Calculated properties

Formula & Symmetry & Case & Method & Result \\
\hline
Mo₂V & P2₁/m & - & PET-OMat-S (machine-learned potential) & volume 15.0 Å³ per atom \\
Pt₅Ru & C2/m & pressure: 16 GPa & DFT (r2SCAN) & Debye temperature ΘD from the average sound velocity 331.3 K \\